Calculated properties

| formula | symmetry | method | remark | bulk-to-shear modulus ratio | longitudinal sound velocity [km s⁻¹] | transverse elastic wave velocity v_t [km s⁻¹] | Debye-averaged speed of sound [km s⁻¹] | θ_Debye [K] | lower limit of lattice thermal conductivity [W/m·K] |
|---|---|---|---|---|---|---|---|---|---|
| Mg5NbRh6 | Cmmm | r²SCAN | metallic, and in good metals electrons carry most of the heat | 1.97 | 5.55 | 3.05 | 3.40 | 412 | 1.1 |